DFT results

r2SCAN meta-GGA predicts that Ag at the Σ3 (111)[1-10] symmetric tilt grain boundary (coherent twin) in fcc Rh (1.33 solute atoms per nm²) (remark: this method missed its lab check) has a segregation energy at the most stable site, relative to the most stable site in bulk Rh (negative = bound) of -0.09 eV.